{"compound": "In₄Ga₃P₇", "space_group": "R3m", "method": "r2SCAN", "volume [Å³/atom]": 23.4}